First-principles data

r2SCAN+rVV10 predicts that cubic Bi$_{12}$CsPd$_4$ [#204] has an average volume per atom of 28.8 Å³ per atom.

r2SCAN+D4 predicts that rhombohedral As$_2$Se$_3$ (diarsenic triselenide) [#166] has a bulk modulus of 38 GPa. In experiments on As2Se3 (amorphous), the bulk modulus is 14.37 GPa (298 K, adiabatic).

r2SCAN predicts that WAl6Ge [Pm-3] has an average volume per atom of 15.6 Å³ per atom.

HSE06+D3 predicts that HgAu2GeSe3S [Cm] has a formation energy of -0.11 eV/atom.

r2SCAN predicts that tetragonal BaBi$_2$Cd [#139] has a particle elongation (Gibbs–Wulff construction) of 1, an equilibrium crystal shape (ECS) flatness of 1.004, a percentage of total facet area from the dominant form in the equilibrium morphology of 43 %, an area-averaged γ of the equilibrium crystal shape (ECS) of 0.44 J m-2, a nanoparticle formation energy (size 5 nm) of -0.542 eV/atom and an equilibrium morphology sphericity of 0.94.

optB86b-vdW gives SmSI-type hafnium chloronitride a calculated band gap of 2.16 eV. Experimentally, HfNCl (R-3m) has a band gap of 3.5 eV (β, indirect, approximate).

r2SCAN predicts that monoclinic B$_{16}$MnP$_{16}$Si$_{31}$ [#5] has a density of 2.71 g/cm³, a decomposition energy (negative if stable) of 74 meV/atom and a cohesive energy (E$_{coh}$) of 4.88 eV/atom.

r2SCAN gives the (101) surface of orthorhombic Ge$_4$Ti$_3$Zr$_2$ [#62] a γ$_{surf}$ of 1.86 J m-2.